DFT results

rev-vdW-DF2 run on AlGa3S3Se [Cm] finished: unit cell dimension a = 6.306 Å, cell length b = 3.644 Å, c = 15.73 Å, calculated density = 3.779 g/cm³, average distance from each atom to its closest neighbor = 2.379 Å, average distance between S and its 3 nearest neighbours = 2.363 Å
PBEsol run on MoSSe, sheet finished: calculated maximum gap around the Fermi energy = 1.607 eV, calculated E_LUMO − E_HOMO = 1.607 eV